Q: What does r2SCAN ΔSCF on r2SCAN+rVV10 geometries give for a C atom (in C7H12NOZr; bonded to 3 H and N; one of 2 alike) of the adsorbed product of the step O-Zr(C5H5)(NMe2)2* + H2O → O-Zr(C5H5)(NMe2)(OH)* + HNMe2 (earlier: ZrCp(NMe2)3 binds at O-H and loses NMe2 as HNMe2) on (101)-oriented α-cristobalite SiO₂ with a single-silanol surface concentration of 4.9 × 10¹⁴ cm⁻² (areal coverage of 0.61 per square nanometer) (remark: not checked against measurements; the product may have lower forms)?
A: The C 1s CLS w.r.t. C coordinated to 3 H and 1 N in the free CpZr(NMe2)3 molecule is 0.20 eV, the initial-state part of the C 1s shift (relative to C bonded to 3 H and N in gaseous ZrCp(NMe2)3) is 0.68 eV and the final-state (screening) part of the C 1s shift (relative to C bonded to 3 H and N in gaseous ZrCp(NMe2)3) is -0.48 eV.